Calculated properties

At the ωB97M-V/SMD//B3LYP-D4 level, the Si etch reaction in which HO2⁻(aq) cleaves the Si-Si bond of the model cluster Si(OH)3-SiH3 and retains its own O-O bond (3 additional explicit water molecules, 1 M etchant, associative mechanism) (remark: this method missed its lab check) shows a ΔEel(separated reactants → product complex) of -155.6 kJ/mol.
According to LAK + Landauer transport, Al at the Σ5 (310)[001] symmetric tilt grain boundary in fcc Cu (substituting for Cu, 4.95 solute atoms per nm²) (remark: the same calculation in r2SCAN missed its lab check on pure metals' clean boundaries; may not be converged) has a solute contribution to the specific grain boundary resistance of 0.063 fΩ m², an AR of 0.220 fΩ m², a mean electron reflectivity of 20.0 % and an area-normalised Landauer conductance, G/A of 0.9126 ×10¹⁵ S/m².